Task: estimate the Stillinger-Weber (force field) result for Cd2ZnS2Te (Cm).
Answer: volume 25.8 Å³ per atom

Task: estimate the PBEsol+D3 result for CaMgS2 (R-3m).
Answer: volume 19.6 Å³ per atom

Q: What does r2SCAN give for SnSe2O6 (P2_1/c) (-1.2% biaxial strain in the (100) plane)?
A: The volume is 14.8 Å³ per atom.

Q: What does r2SCAN+rVV10 give for Cd7MgSSe7 (P3m1)?
A: The hole mass (harmonic mean over directions) is 0.365 m_e.

Task: estimate the HSE06 result for AuPdLaCa (Amm2) (on the lattice of CaLaPdCu).
Answer: calculated band gap 0.00 eV

Task: estimate the TPSS result for Sc4As3Se (Pm-3m).
Answer: calculated band gap 0.00 eV

Task: estimate the PBEsol result for InAl3As4 (Pm).
Answer: hole mass (harmonic mean over directions) 0.215 m_e, shear modulus (Hill average) 34.54 GPa, Young's modulus (Hill average) 88.56 GPa, Poisson's ratio (Hill average) 0.282 and Vickers hardness (empirical estimate) 5.215 GPa

Q: What does PBEsol give for PtPd2Ta (P4/mmm) (on the lattice of VPd2Pt)?
A: The calculated band gap is 0.00 eV.

Task: estimate the SevenNet-0 (machine-learned potential) result for Mg2Cd2ZnSe5 (Imm2).
Answer: volume 27.4 Å³ per atom

Task: estimate the PBEsol result for MgTl2SeSTe2 (P1).
Answer: electron effective mass 0.06 electron masses

Q: What does PBEsol give for gamma-CuTi (-1.5% biaxial strain in the (110) plane) (remark: without LO-TO splitting)?
A: The highest zone-center phonon is 321 cm⁻¹.

Task: estimate the PBEsol result for NbZrSiC (P6_3mc).
Answer: density of states within about 0.2 eV of the Fermi level 0.516 states/eV per atom

Q: What does LDA give for In2AgZr (P4/mmm)?
A: The density of states within about 0.2 eV of the Fermi level is 0.368 states/eV per atom and the mean Fermi velocity is 5.901 10⁵ m/s.

Q: What does LDA give for NaSbSe2 (R3m)?
A: The calculated band gap is 0.31 eV.
Experimentally, NaSbSe2 (Fm-3m) has a band gap of 1.3 eV (298 K, approximate).

Q: What does r2SCAN give for Sc2OS2 (Cmc2_1)?
A: The calculated smallest direct gap is 2.257 eV.

Q: What does HSE06 give for InGaTi4 (P-6m2)?
A: The calculated band gap is 0.00 eV.